Simulation summary

crystal	symmetry	case	method	remark	result
MgMoAu2	P4/mmm	-	PBEsol+DMFT	-	largest local d moment surviving at long times in the paramagnet 0.232 Bohr magnetons; maximum equal-time d-shell moment 1.852 Bohr magnetons; ratio of the quasiparticle effective mass to the band mass 1.137
tetragonal InTlSeCl6	I-4, no. 82	-	PBEsol	-	average electron effective mass 0.50 m_e
monoclinic Ga5InTe3Se3	Cm, no. 8	uniaxial [010] strain of +1%	r²SCAN+D3(BJ)	without LO-TO splitting	highest-frequency Γ mode without LO–TO splitting 292 1/cm
trigonal Zr3Se4Te2	P-3m1, no. 164	-	HSE06	doubtful: it includes the strain energy of another functional's geometry	enthalpy of formation -1.38 eV atom⁻¹